Simulation summary

| compound | symmetry | case | theory | remark | result |
|---|---|---|---|---|---|
| Ba₂SrPd | Immm | (010) facet, slab thickness = 6.1 Å | r2SCAN meta-GGA | - | mean density of states in a window of roughly ±0.2 eV centred on E_F 0.984 states/eV per atom |
| K₂AgVCl₆ | P3̄m1 | - | PBEsol+SOC | - | mean density of states in a window of roughly ±0.2 eV centred on E_F 0.733 states/eV per atom; largest local spin magnetic moment μ_spin 1.874 Bohr magnetons; maximum magnitude of the site-projected orbital moment 0.103 Bohr magnetons |
| Pt2NiCu3 | C2/m | (100) surface, 15.6 Å film | DFT-LDA | - | mean density of states in a window of roughly ±0.2 eV centred on E_F 0.704 states/eV per atom |
| Ag₃Zn₃Al₂ | C2/m | (010) facet, slab thickness = 9.1 Å | DFT (PBEsol) | - | mean density of states in a window of roughly ±0.2 eV centred on E_F 0.358 states/eV per atom |
| CuIn | I4/m | (100) facet, slab thickness = 4.7 Å | r2SCAN meta-GGA | - | mean density of states in a window of roughly ±0.2 eV centred on E_F 0.407 states/eV per atom |
| TaMo | C2/m | - | HSE06 hybrid DFT | - | mean density of states in a window of roughly ±0.2 eV centred on E_F 0.538 states/eV per atom |
| SrMgHfPt₂ | I4̄m2 | - | HISS+SOC | - | mean density of states in a window of roughly ±0.2 eV centred on E_F 0.448 states/eV per atom |
| Ir5Co4 | I4/mmm | (100) surface, 7.8 Å film | r2SCAN+rVV10 | not the ground state | mean density of states in a window of roughly ±0.2 eV centred on E_F 1.055 states/eV per atom; DOS spin polarization near E_F -7.97 %; largest local spin magnetic moment μ_spin 2.156 Bohr magnetons |
| LaIrAl₃ | I4mm | (100) facet, slab thickness = 8.6 Å | DFT (PBEsol) | doubtful | mean density of states in a window of roughly ±0.2 eV centred on E_F 0.645 states/eV per atom |
| SrIr₂CuGa₄ | R3̄m | (112̄0) facet, slab thickness = 6.3 Å | vdW-DF-cx | - | mean density of states in a window of roughly ±0.2 eV centred on E_F 0.553 states/eV per atom |
| W₂IrRh | P4/mmm | (110) facet, slab thickness = 7.7 Å | DFT (PBEsol) | - | mean density of states in a window of roughly ±0.2 eV centred on E_F 0.967 states/eV per atom |
| Ta₂WMoP₄ | P6̄m2 | (112̄0) facet, slab thickness = 6.5 Å | DFT (PBEsol) | - | mean density of states in a window of roughly ±0.2 eV centred on E_F 0.890 states/eV per atom |
| NiAu₅Cu₆ | Cmmm | (010) facet, slab thickness = 17.5 Å | HSE06 hybrid DFT | - | mean density of states in a window of roughly ±0.2 eV centred on E_F 0.203 states/eV per atom |
| CaCuSn | P4/nmm | (100) facet, slab thickness = 6.7 Å | r2SCAN meta-GGA | doubtful | mean density of states in a window of roughly ±0.2 eV centred on E_F 0.595 states/eV per atom |
| MnGaGe | I4/mmm | (100) facet, slab thickness = 7.8 Å | HSE06 hybrid DFT | - | mean density of states in a window of roughly ±0.2 eV centred on E_F 0.315 states/eV per atom; largest local spin magnetic moment μ_spin 4.289 Bohr magnetons |
| ScZr₂Zn₅ | I4/mmm | (100) facet, slab thickness = 11.1 Å | DFT-LDA | - | mean density of states in a window of roughly ±0.2 eV centred on E_F 0.756 states/eV per atom |
| La₃RhAl₃Ge₂ | P6̄2m | - | HSE06 hybrid DFT | - | mean density of states in a window of roughly ±0.2 eV centred on E_F 0.225 states/eV per atom |
| Hf2RuSi2 | P4/mbm | (100) surface, 18.8 Å film | HSE06 hybrid DFT | - | mean density of states in a window of roughly ±0.2 eV centred on E_F 0.342 states/eV per atom |
| Cr₃Fe₃GeAs₂ | P6̄2m | (101̄0) facet, slab thickness = 15.3 Å | HSE06 hybrid DFT | - | mean density of states in a window of roughly ±0.2 eV centred on E_F 0.192 states/eV per atom; DOS spin polarization near E_F 12.41 %; largest local spin magnetic moment μ_spin 3.494 Bohr magnetons |
| VCo₄Ga₃ | - | (100) thin film, ~8 Å thick ({110} of the parent cubic lattice), outermost Co replaced by Cu | DFT (PBEsol) | - | mean density of states in a window of roughly ±0.2 eV centred on E_F 0.722 states/eV per atom; DOS spin polarization near E_F 14.79 %; largest local spin magnetic moment μ_spin 0.559 Bohr magnetons |
| Ag3Te2 | P-421m | (001) surface, 10.2 Å film | r2SCAN+SOC | - | mean density of states in a window of roughly ±0.2 eV centred on E_F 0.591 states/eV per atom |
| Ca₂Pd₆Ge₃ | P6̄2m | (101̄0) facet, slab thickness = 6.3 Å | r2SCAN meta-GGA | - | mean density of states in a window of roughly ±0.2 eV centred on E_F 0.444 states/eV per atom |
| ZrAuCu | I4mm | (100) facet, slab thickness = 3.4 Å | DFT (PBEsol) | doubtful | mean density of states in a window of roughly ±0.2 eV centred on E_F 0.498 states/eV per atom |
| MgLa₂N₂ | I4/mmm | (100) facet, slab thickness = 9.3 Å | HSE06 hybrid DFT | - | mean density of states in a window of roughly ±0.2 eV centred on E_F 0.372 states/eV per atom |
| La6In2Sb | P-62m | - | DFT (PBEsol) | - | mean density of states in a window of roughly ±0.2 eV centred on E_F 1.230 states/eV per atom; Hill-averaged shear modulus G_H 10.31 GPa; VRH-averaged elastic modulus E 28.72 GPa; C11 67.90 GPa; C12 38.07 GPa; C13 42.35 GPa |
| RhPt | I4₁/amd | - | rev-vdW-DF2 | - | mean density of states in a window of roughly ±0.2 eV centred on E_F 1.699 states/eV per atom; mean carrier speed at the Fermi energy 3.809 10⁵ m/s |
| RuTlOCl₄ | C2/m | - | r2SCAN meta-GGA | - | mean density of states in a window of roughly ±0.2 eV centred on E_F 0.353 states/eV per atom |
| TaVMoC2 | R3m | (11-20) surface, 7.6 Å film | HSE06 hybrid DFT | - | mean density of states in a window of roughly ±0.2 eV centred on E_F 0.443 states/eV per atom |
| Zr₄VN₄ | I4/m | - | r2SCAN meta-GGA | - | mean density of states in a window of roughly ±0.2 eV centred on E_F 0.372 states/eV per atom |
| MgSc₄Zr | P4/mmm | - | DFT (PBEsol) | - | mean density of states in a window of roughly ±0.2 eV centred on E_F 1.456 states/eV per atom; Hill-averaged shear modulus G_H 31.65 GPa; VRH-averaged elastic modulus E 80.61 GPa; C11 109.3 GPa; C12 18.56 GPa; C13 49.42 GPa |
| Mg4ZrZn5 | P4/mmm | (110) surface, 4.5 Å film | r2SCAN meta-GGA | doubtful | mean density of states in a window of roughly ±0.2 eV centred on E_F 0.516 states/eV per atom |
| RuPt3 | P4/mmm | (110) surface, 3.9 Å film | DFT (PBEsol) | doubtful | mean density of states in a window of roughly ±0.2 eV centred on E_F 1.194 states/eV per atom |